Computed values

## calcium lead tin chloride CaPb₂SnCl₈ (space group P2/m)
r²SCAN shifted to the HSE06 gap with spin–orbit coupling results
static refractive index n(0): 2.00
high-frequency dielectric constant: 4.01
n(589 nm): 2.09
optical birefringence (λ → ∞): 0.044
birefringence (λ = 589 nm): 0.037
Abbe no.: 15

## rubidium osmium bromide Rb₃Os₂Br₉ (space group P6₃/mmc)
r²SCAN+rVV10 shifted to the HSE06 gap results
static refractive index n(0): 2.08
high-frequency dielectric constant: 4.33
n(589 nm): 1.94
optical birefringence (λ → ∞): 0.180
birefringence (λ = 589 nm): 0.134
E_onset (direct absorption, α = 1/μm): 1.77 eV

## BaAlSbS4 (space group P21/m)
r²SCAN+rVV10 shifted to the HSE06 gap results
static refractive index n(0): 2.36
high-frequency dielectric constant: 5.58
n(589 nm): 2.51
optical birefringence (λ → ∞): 0.049
birefringence (λ = 589 nm): 0.063
Abbe no.: 12

## barium lead bromide Ba₄PbBr₁₀ (space group Immm)
r²SCAN shifted to the HSE06 gap with spin–orbit coupling results
static refractive index n(0): 1.90
high-frequency dielectric constant: 3.61
n(589 nm): 1.96
optical birefringence (λ → ∞): 0.001
birefringence (λ = 589 nm): 0.001
Abbe no.: 20

## barium aluminum lead hydride BaAlPbH (space group P3m1)
r²SCAN+rVV10 shifted to the HSE06 gap results
static refractive index n(0): 3.85
high-frequency dielectric constant: 14.8
n(589 nm): 4.99
optical birefringence (λ → ∞): 0.799
birefringence (λ = 589 nm): 1.136
E_onset (direct absorption, α = 1/μm): 0.88 eV

## Zr-Ru-Ir-Al compound ZrRuIrAl (space group F4̄3m)
r²SCAN shifted to the HSE06 gap results
static refractive index n(0): 5.55
high-frequency dielectric constant: 30.8
n(589 nm): 5.06
E_onset (direct absorption, α = 1/μm): 0.74 eV
computed onset–gap separation (E_onset − E_gap): 0.05 eV
E_onset (direct absorption, α = 10/μm): 0.90 eV

## GdIrZn4 (space group F-43m)
r²SCAN shifted to the HSE06 gap results
static refractive index n(0): 4.64
high-frequency dielectric constant: 21.6
n(589 nm): 6.34
E_onset (direct absorption, α = 1/μm): 1.26 eV
computed onset–gap separation (E_onset − E_gap): 0.31 eV
E_onset (direct absorption, α = 10/μm): 1.55 eV

## barium aluminum phosphide Ba₃AlP₃ (space group Pnma)
r²SCAN+rVV10 shifted to the HSE06 gap results
static refractive index n(0): 2.87
high-frequency dielectric constant: 8.24
n(589 nm): 3.41
optical birefringence (λ → ∞): 0.105
birefringence (λ = 589 nm): 0.181
E_onset (direct absorption, α = 1/μm): 1.51 eV

## cubic RbBH4 (space group F-43m)
r²SCAN shifted to the HSE06 gap results
static refractive index n(0): 1.50
high-frequency dielectric constant: 2.26
n(589 nm): 1.52
Abbe no.: 51
E_onset (direct absorption, α = 1/μm): 7.45 eV
computed onset–gap separation (E_onset − E_gap): 0.11 eV

## calcium titanium nitride CaTi₄N₆ (space group Cmcm)
r²SCAN shifted to the HSE06 gap results
static refractive index n(0): 3.40
high-frequency dielectric constant: 11.5
n(589 nm): 3.48
optical birefringence (λ → ∞): 0.314
birefringence (λ = 589 nm): 0.438
E_onset (direct absorption, α = 1/μm): 1.51 eV

## C7H5CuN5O3 (space group P-1)
r²SCAN+rVV10 shifted to the HSE06 gap results
static refractive index n(0): 1.73
high-frequency dielectric constant: 3.00
n(589 nm): 1.76
optical birefringence (λ → ∞): 0.518
birefringence (λ = 589 nm): 0.553
Abbe no.: 35

## Rb8IBr4Cl3 (space group R-3m)
r²SCAN+rVV10 shifted to the HSE06 gap results
static refractive index n(0): 1.60
high-frequency dielectric constant: 2.55
n(589 nm): 1.62
optical birefringence (λ → ∞): 0.000
birefringence (λ = 589 nm): 0.000
Abbe no.: 39

## potassium indium bromide KInBr₃ (space group P3̄)
r²SCAN+rVV10 shifted to the HSE06 gap results
static refractive index n(0): 1.91
high-frequency dielectric constant: 3.64
n(589 nm): 1.99
optical birefringence (λ → ∞): 0.081
birefringence (λ = 589 nm): 0.137
Abbe no.: 15

## lithium barium tin selenide Li₂BaSnSe₄ (space group I4̄2m)
r²SCAN+rVV10 shifted to the HSE06 gap results
static refractive index n(0): 2.34
high-frequency dielectric constant: 5.45
n(589 nm): 2.49
optical birefringence (λ → ∞): 0.042
birefringence (λ = 589 nm): 0.059
E_onset (direct absorption, α = 1/μm): 3.36 eV

## barium bismuth aluminum selenide Ba₂BiAlSe₅ (space group Cmc2₁)
r²SCAN shifted to the HSE06 gap with spin–orbit coupling results
static refractive index n(0): 2.71
high-frequency dielectric constant: 7.33
n(589 nm): 3.27
optical birefringence (λ → ∞): 0.117
birefringence (λ = 589 nm): 0.262
E_onset (direct absorption, α = 1/μm): 2.08 eV

## radium lanthanum bromide RaLa₂Br₈ (space group C2/m)
r²SCAN+rVV10 shifted to the HSE06 gap results
static refractive index n(0): 1.99
high-frequency dielectric constant: 3.95
n(589 nm): 2.04
optical birefringence (λ → ∞): 0.056
birefringence (λ = 589 nm): 0.061
Abbe no.: 27